First-principles data

Formula & System & Method & Remark & Impurity segregation energy with respect to the substitutional position in bulk Mo (negative = attractive) [eV] \\
\hline
germanium at the Σ11 (113)[1$\bar{1}$0] symmetric tilt boundary of body-centered cubic Mo & Mo substitutional site, 1.1 Å off the boundary plane, 1 solute/0.99 nm² & DFT-r2SCAN & this method missed its lab check & -0.58 \\